Simulation summary

## h-boron nitride, C dopant on a N site, total magnetic moment 0 μB for q = +1 and 1 μB for q = 0
hybrid DFT (HSE06) results
remark: such barriers missed their lab check, and real ones can be far lower
classical capture barrier from the configuration-coordinate curves (hole capture at charge 0): 0.03 eV
Marcus capture barrier (hole capture at charge 0): 0.03 eV

## rutile SnO2 [P42/mnm], Ag on Sn's site, net spin 1 μB at charge 0 and 2 μB at charge -1
DFT (r2SCAN) results
remark: from an extrapolated curve; such barriers missed their lab check, and real ones can be far lower
classical capture barrier from the configuration-coordinate curves (hole capture at charge -1): 0.02 eV

## ferroelectric orthorhombic hafnia, Si dopant on a Hf site, N↑ − N↓ equivalent to 0 μB at q = 0 and 1 μB at q = -1, higher-lying local minimum at q = 0
DFT (r2SCAN) results
remark: from an extrapolated curve; such barriers missed their lab check, and real ones can be far lower
classical capture barrier from the configuration-coordinate curves (electron capture at charge 0): 0.15 eV
Marcus capture barrier (electron capture at charge 0): 0.13 eV
Marcus capture barrier (hole capture at charge -1): 0.72 eV

## tetragonal SrTiO3 [I4/mcm], Mo on Ti's site, net spin 2 μB at charge 0 and 3 μB at charge -1
hybrid DFT (HSE06) results
remark: the carrier changes its orbital on the way; depends on the cell's size; may include a distortion of the host itself; such barriers missed their lab check, and real ones can be far lower
classical capture barrier from the configuration-coordinate curves (electron capture at charge 0): 0.04 eV
Marcus capture barrier (electron capture at charge 0): 0.04 eV
Marcus capture barrier (hole capture at charge -1): 1.58 eV

## m-zirconium dioxide, Zn dopant on a Zr site, total magnetic moment 0 μB for q = 0 and 1 μB for q = -1
HISS results
remark: one charge is never the lowest (negative U); one vibration describes it poorly; from an extrapolated curve; such barriers missed their lab check, and real ones can be far lower
classical capture barrier from the configuration-coordinate curves (electron capture at charge 0): 0.05 eV
Marcus capture barrier (electron capture at charge 0): 0.01 eV

## silicon, Si-B pair (Si_i–B_Si), total magnetic moment 0 μB for q = +1 and 1 μB for q = 0
hybrid DFT (HSE06) results
remark: one charge is never the lowest (negative U); the carrier changes its orbital on the way; from an extrapolated curve; such barriers missed their lab check, and real ones can be far lower
classical capture barrier from the configuration-coordinate curves (electron capture at charge +1): 0.15 eV
Marcus capture barrier (electron capture at charge +1): 0.10 eV
Marcus capture barrier (hole capture at charge 0): 0.03 eV

## 4H-silicon carbide, C vacancy neighboring a vanadium dopant on a Si site, h site of C, k site of Si, net magnetization 0 μB in the -1 charge state and 1 μB in the -2 charge state, -1 charge state in a metastable structure
DFT (r2SCAN) results
remark: may be a broken-symmetry spin state; such barriers missed their lab check, and real ones can be far lower
classical capture barrier from the configuration-coordinate curves (electron capture at charge -1): 0.07 eV
Marcus capture barrier (electron capture at charge -1): 0.07 eV
Marcus capture barrier (hole capture at charge -2): 1.72 eV

## gallium arsenide, vacancy-Sn pair (V_Ga–Sn_Ga), total magnetic moment 1 μB for q = -1 and 0 μB for q = -2
HISS results
remark: from an extrapolated curve; such barriers missed their lab check, and real ones can be far lower
classical capture barrier from the configuration-coordinate curves (electron capture at charge -1): 0.29 eV

## α-Al2O3 [R-3c], interstitial W, net spin 0 μB at charge +4 and 1 μB at charge +3
DFT (r2SCAN) results
remark: the same atoms are lower as another defect; one charge is never the lowest (negative U); the spin is unsure; it has rearranged away from the named sites; such barriers missed their lab check, and real ones can be far lower
classical capture barrier from the configuration-coordinate curves (hole capture at charge +3): 0.42 eV
Marcus capture barrier (hole capture at charge +3): 0.39 eV

## rutile germania [P4_2/mnm, No. 136], Mn dopant on a Ge site, total magnetic moment 3 μB for q = 0 and 4 μB for q = -1
DFT (r2SCAN) results
remark: a lower electronic state was found; such barriers missed their lab check, and real ones can be far lower
classical capture barrier from the configuration-coordinate curves (electron capture at charge 0): 0.13 eV
Marcus capture barrier (electron capture at charge 0): 0.12 eV
classical capture barrier from the configuration-coordinate curves (hole capture at charge -1): 0.39 eV
Marcus capture barrier (hole capture at charge -1): 0.35 eV

## aluminum nitride, vacancy-Sc pair (V_Al–Sc_Al), total magnetic moment 3 μB for q = 0 and 2 μB for q = -1
DFT (r2SCAN) results
remark: the spin is unsure; such barriers missed their lab check, and real ones can be far lower
classical capture barrier from the configuration-coordinate curves (hole capture at charge -1): 0.42 eV
Marcus capture barrier (hole capture at charge -1): 0.25 eV

## indium phosphide, Bi dopant on an In site, total magnetic moment 0 μB for q = +2 and 1 μB for q = +1
HISS results
remark: from an extrapolated curve; such barriers missed their lab check, and real ones can be far lower
classical capture barrier from the configuration-coordinate curves (electron capture at charge +2): 0.96 eV

## alpha-quartz silica [P3_221, No. 154], H-P pair (H_i–P_Si), total magnetic moment 0 μB for q = +2 and 1 μB for q = +1
hybrid DFT (HSE06) results
remark: it has rearranged away from the named sites; one charge is never the lowest (negative U); the pair isn't bound at some charges; the carrier changes its orbital on the way; one vibration describes it poorly; such barriers missed their lab check, and real ones can be far lower
classical capture barrier from the configuration-coordinate curves (hole capture at charge +1): 0.16 eV

## cubic indium(III) oxide, Rh dopant on an In site, on In bonded to 6 O at 2.18 Å on average, magnetization 1 μB per cell at charge +1 and 0 μB per cell at charge 0
hybrid DFT (HSE06) results
remark: such barriers missed their lab check, and real ones can be far lower
classical capture barrier from the configuration-coordinate curves (electron capture at charge +1): 0.10 eV
Marcus capture barrier (electron capture at charge +1): 0.11 eV

## ordered Hf0.5Zr0.5O2 [Pc, No. 7], C dopant on an O site, O site, 1 Hf + 2 Zr neighbours at a mean 2.11 Å, net moment 0 μB at charge 0 and 1 μB at charge -1, metastable form at charge -1
DD-r2SCAN results
remark: one charge is never the lowest (negative U); a lower electronic state was found; one vibration describes it poorly; from an extrapolated curve; such barriers missed their lab check, and real ones can be far lower
classical capture barrier from the configuration-coordinate curves (electron capture at charge 0): 0.02 eV

## cubic yttria, Y vacancy, Y site in a shell of 6 O, mean radius 2.28 Å, charge states -1 and -2 with net moments of 0 μB and 1 μB respectively, the -2 state being metastable
DFT (r2SCAN) results
remark: one charge is never the lowest (negative U); one vibration describes it poorly; the host also self-traps holes; from an extrapolated curve; such barriers missed their lab check, and real ones can be far lower
classical capture barrier from the configuration-coordinate curves (hole capture at charge -2): 0.00 eV

## cubic diamond (carbon), substitutional Pd, total magnetic moment 0 μB for q = +2 and 1 μB for q = +1
HISS results
remark: such barriers missed their lab check, and real ones can be far lower
classical capture barrier from the configuration-coordinate curves (hole capture at charge +1): 0.99 eV
Marcus capture barrier (hole capture at charge +1): 0.53 eV

## diamond-cubic Ge [Fd-3m], Bi on Ge's site next to S on Ge's site, net spin 1 μB at charge 0 and 0 μB at charge -1
hybrid DFT (HSE06) results
remark: it has rearranged away from the named sites; one charge is never the lowest (negative U); the carrier changes its orbital on the way; from an extrapolated curve; such barriers missed their lab check, and real ones can be far lower
classical capture barrier from the configuration-coordinate curves (electron capture at charge 0): 0.04 eV
Marcus capture barrier (electron capture at charge 0): 0.03 eV
Marcus capture barrier (hole capture at charge -1): 0.07 eV

## zinc telluride, Cl dopant on a Te site, total magnetic moment 1 μB for q = 0 and 0 μB for q = -1
HISS results
remark: one charge is never the lowest (negative U); one vibration describes it poorly; such barriers missed their lab check, and real ones can be far lower
classical capture barrier from the configuration-coordinate curves (electron capture at charge 0): 0.23 eV
classical capture barrier from the configuration-coordinate curves (hole capture at charge -1): 1.22 eV

## beta-gallium(III) oxide [C2/m, No. 12], vacancy-Ca pair (V_Ga–Ca_Ga), at Ga sites with 4 O neighbors (average 1.84 Å) and 6 O neighbors (average 2.00 Å), spin moment 1 μB in the +1 charge state and 2 μB in the 0 charge state
DD-r2SCAN results
remark: the same atoms are lower as another defect; the spin is unsure; may be a broken-symmetry spin state; the carrier's state changes on the way, so the curve is extrapolated; from an extrapolated curve; such barriers missed their lab check, and real ones can be far lower
classical capture barrier from the configuration-coordinate curves (electron capture at charge +1): 0.91 eV

## IGZO [P2/m, No. 10], F-Hf pair (F_i–Hf_In), ordered cation arrangement, at the In site with 6 O nearest neighbours, mean distance 2.19 Å, net magnetization 0 μB in charge state +2 and 1 μB in charge state +1
hybrid DFT (HSE06) results
remark: the same atoms are lower as another defect; from an extrapolated curve; such barriers missed their lab check, and real ones can be far lower
classical capture barrier from the configuration-coordinate curves (electron capture at charge +2): 0.09 eV
Marcus capture barrier (electron capture at charge +2): 0.00 eV
Marcus capture barrier (hole capture at charge +1): 0.64 eV

## wurtzite beryllium oxide [P6_3mc, No. 186], O vacancy, N↑ − N↓ equivalent to 1 μB at q = -3 and 0 μB at q = -4, higher-lying local minimum at q = -3
DFT (r2SCAN) results
remark: one charge is never the lowest (negative U); the same atoms are lower as another defect; an unsure charge correction; the carrier changes its orbital on the way; one vibration describes it poorly; such barriers missed their lab check, and real ones can be far lower
classical capture barrier from the configuration-coordinate curves (electron capture at charge -3): 0.24 eV
Marcus capture barrier (electron capture at charge -3): 0.18 eV

## gallium nitride, Zn-Mg pair (Zn_Ga–Mg_Ga), total magnetic moment 1 μB for q = -1 and 0 μB for q = -2
HISS results
remark: the pair isn't bound at some charges; from an extrapolated curve; such barriers missed their lab check, and real ones can be far lower
classical capture barrier from the configuration-coordinate curves (hole capture at charge -2): 0.34 eV

## zinc selenide, Sn dopant on a Zn site, total magnetic moment 1 μB for q = +1 and 0 μB for q = 0
DFT (r2SCAN) results
remark: such barriers missed their lab check, and real ones can be far lower
classical capture barrier from the configuration-coordinate curves (electron capture at charge +1): 0.10 eV
Marcus capture barrier (electron capture at charge +1): 0.09 eV
classical capture barrier from the configuration-coordinate curves (hole capture at charge 0): 0.50 eV
Marcus capture barrier (hole capture at charge 0): 0.38 eV